Nb2O5 (P2): calculated and measured properties

### Density
| source | value | notes |
|---|---|---|
| measured | 4.55 g/cm³ | H, 298 K, X-ray density |
| HSE06 | 5.13 g/cm³ | calculated |